At the PBEsol (partly with r²SCAN force constants) + T-matrix and Boltzmann transport level, the point defect Bi_Ga in wurtzite GaN (neutral, averaged over directions) (remark: the same calculation in r2SCAN missed its lab check) shows a critical defect concentration for a 10% drop in κL at 300 K of 1.6e+18 cm⁻³ and a critical defect concentration for a 50% drop in κL at 300 K of 4.1e+19 cm⁻³.
According to r²SCAN + T-matrix and Boltzmann transport, Ca on C's site in 4H-SiC (P63mc) (4H polytype, hexagonal (h) C site, charge -1, 1 unpaired electron, Ca relaxed off the site, no free-carrier scattering, averaged over directions) (remark: this method missed its lab check on dopants that give free carriers; the defect's scattering is probably a little low; leaves out scattering by the defect's spin or reorientation; rough, as an atom is too loosely held to be harmonic; its structure depends on the supercell's size) has a critical defect concentration for a 10% drop in κL at 300 K of 2.6e+18 cm⁻³ and a critical defect concentration for a 50% drop in κL at 300 K of 3.7e+19 cm⁻³.
According to HSE06 (partly with r²SCAN force constants) + T-matrix and Boltzmann transport, the point defect Zn_Al in wurtzite AlN (P63mc) (charge -1, no free-carrier scattering, averaged over directions) (remark: the same calculation in r2SCAN missed its lab check on dopants that give free carriers; the defect's scattering is probably a little low) has a critical defect concentration for a 10% drop in κL at 300 K of 5.1e+18 cm⁻³ and a critical defect concentration for a 50% drop in κL at 300 K of 9.3e+19 cm⁻³.
According to HSE06 (partly with r²SCAN force constants) + T-matrix and Boltzmann transport, Hf on Ge's site in zinc-blende GeSi (F-43m) (ordered model, neutral, Hf relaxed off the site) (remark: the same calculation in r2SCAN missed its lab check; from a small supercell, whose images affect the defect strongly; the real, disordered material conducts heat much less well) has a critical defect concentration for a 10% drop in κL at 300 K of 7.4e+17 cm⁻³ and a critical defect concentration for a 50% drop in κL at 300 K of 1.4e+19 cm⁻³.
At the HSE06 (partly with r²SCAN force constants) + T-matrix and Boltzmann transport level, the point defect Mg_Ga in GaSb-I (charge -1, no free-carrier scattering) (remark: the same calculation in r2SCAN missed its lab check on dopants that give free carriers; the defect's scattering is probably a little low) shows a critical defect concentration for a 10% drop in κL at 300 K of 1.3e+19 cm⁻³ and a critical defect concentration for a 50% drop in κL at 300 K of 1.9e+20 cm⁻³.
According to PBEsol (partly with r²SCAN force constants) + T-matrix and Boltzmann transport, the point defect W_Ga in cubic GaP (charge -1, no free-carrier scattering) (remark: the same calculation in r2SCAN missed its lab check on dopants that give free carriers; the defect's scattering is probably a little low; from a small supercell, whose images affect the defect strongly) has a critical defect concentration for a 10% drop in κL at 300 K of 2.3e+18 cm⁻³ and a critical defect concentration for a 50% drop in κL at 300 K of 4.4e+19 cm⁻³.
According to HSE06 (partly with r²SCAN force constants) + T-matrix and Boltzmann transport, O on N's site in BN (F-43m) (charge +1, no free-carrier scattering) (remark: the same calculation in r2SCAN missed its lab check on dopants that give free carriers; the defect's scattering is probably a little low) has a critical defect concentration for a 10% drop in κL at 300 K of 4e+19 cm⁻³ and a critical defect concentration for a 50% drop in κL at 300 K of 8.4e+20 cm⁻³.
At the HSE06 (partly with r²SCAN force constants) + T-matrix and Boltzmann transport level, interstitial Cu in zinc-blende AlAs (F-43m) (charge +1, no free-carrier scattering) (remark: the same calculation in r2SCAN missed its lab check on dopants that give free carriers; the defect's scattering is probably a little low) shows a critical defect concentration for a 10% drop in κL at 300 K of 2.4e+18 cm⁻³ and a critical defect concentration for a 50% drop in κL at 300 K of 3.8e+19 cm⁻³.
At the PBEsol (partly with r²SCAN force constants) + T-matrix and Boltzmann transport level, the point defect Mg_Be in wurtzite BeO (P63mc) (neutral, averaged over directions) (remark: the same calculation in r2SCAN missed its lab check) shows a critical defect concentration for a 10% drop in κL at 300 K of 1e+19 cm⁻³ and a critical defect concentration for a 50% drop in κL at 300 K of 1.4e+20 cm⁻³.
According to r²SCAN + T-matrix and Boltzmann transport, the point defect Si_C in cubic diamond (C) (neutral) (remark: this method missed its lab check) has a critical defect concentration for a 10% drop in κL at 300 K of 2.6e+18 cm⁻³ and a critical defect concentration for a 50% drop in κL at 300 K of 4.9e+19 cm⁻³.
According to PBEsol (partly with r²SCAN force constants) + T-matrix and Boltzmann transport, the point defect Sn_As in cubic BAs (charge -1, no free-carrier scattering) (remark: the same calculation in r2SCAN missed its lab check on dopants that give free carriers) has a critical defect concentration for a 10% drop in κL at 300 K of 8.9e+17 cm⁻³ and a critical defect concentration for a 50% drop in κL at 300 K of 9.8e+18 cm⁻³.
At the PBEsol (partly with r²SCAN force constants) + T-matrix and Boltzmann transport level, the point defect Mo_B in zinc-blende BP (charge -1, no free-carrier scattering) (remark: the same calculation in r2SCAN missed its lab check on dopants that give free carriers; from a small supercell, whose images affect the defect strongly) shows a critical defect concentration for a 10% drop in κL at 300 K of 9.9e+17 cm⁻³ and a critical defect concentration for a 50% drop in κL at 300 K of 2.3e+19 cm⁻³.
At the HSE06 (partly with r²SCAN force constants) + T-matrix and Boltzmann transport level, a vacancy on Hf's site in monoclinic HfO2 (P21/c) (charge -4, no free-carrier scattering, averaged over directions) (remark: the same calculation in r2SCAN missed its lab check on dopants that give free carriers; the defect's scattering is probably a little low; the change in the bonds probably reaches beyond the atoms calculated; the host's anharmonic force constants fit less well than usual; a lower structure may have been missed; this charge state may not be the stable one) shows a critical defect concentration for a 10% drop in κL at 300 K of 1.6e+19 cm⁻³ and a critical defect concentration for a 50% drop in κL at 300 K of 2.3e+20 cm⁻³.
According to HSE06 (partly with r²SCAN force constants) + T-matrix and Boltzmann transport, the point defect O_i in zinc-blende AlP (F-43m) (charge -2, no free-carrier scattering) (remark: the same calculation in r2SCAN missed its lab check on dopants that give free carriers; the defect's scattering is probably a little low) has a critical defect concentration for a 10% drop in κL at 300 K of 6.5e+18 cm⁻³ and a critical defect concentration for a 50% drop in κL at 300 K of 8.5e+19 cm⁻³.
At the PBEsol (partly with r²SCAN force constants) + T-matrix and Boltzmann transport level, vanadium replacing Zn in ZnInGaO4 (R3m) (ordered model, charge +3, no free-carrier scattering, averaged over directions) (remark: the same calculation in r2SCAN missed its lab check on dopants that give free carriers; the defect's scattering is probably a little low; the real, disordered material conducts heat much less well) shows a critical defect concentration for a 10% drop in κL at 300 K of 2.1e+19 cm⁻³ and a critical defect concentration for a 50% drop in κL at 300 K of 4.4e+20 cm⁻³.
At the r²SCAN + T-matrix and Boltzmann transport level, the point defect Tl_Si in Si-I (charge -1, no free-carrier scattering) (remark: this method missed its lab check on dopants that give free carriers) shows a critical defect concentration for a 10% drop in κL at 300 K of 1.4e+18 cm⁻³ and a critical defect concentration for a 50% drop in κL at 300 K of 4.3e+19 cm⁻³.